DFT results

La2NiSn4 [Amm2], (110) surface, 8.0 Å film by HSE06 hybrid DFT => calculated energy gap 0.0 eV
D019 Ti3Sn [P63/mmc] by HSE06 hybrid DFT (remark: doubtful: it includes the strain energy of another functional's geometry) => formation enthalpy -0.3 eV atom⁻¹
Y2Rh3GaGe4 [P-4m2, No. 115], neutral rhodium vacancy (V(Rh)) (4-fold site), 30-atom supercell, elemental reference states by HSE06 hybrid DFT (remark: doubtful: it includes the strain energy of another functional's geometry) => formation energy E_f 1.8 eV
molybdenum diphosphide [Cmc2_1, No. 36], platinum replacing molybdenum (Pt(Mo)), substitution level 1/12 by r2SCAN meta-GGA => lattice parameter along the a axis 3.174 angstrom, b-axis length 11.22 angstrom, lattice constant c 5.012 angstrom, ⟨dNN⟩ (dopant site, 7-fold coordination) 2.560 angstrom, lattice volume change on a per-atom basis 0.810 %